First-principles data

Q: What does r2SCAN shifted to the HSE06 gap give for LaCu3Se3 (P-31m)?
A: The RI at 589 nm (polarization ⊥ c) is 3.45 and the n (E ∥ c, λ = 589 nm) is 3.71.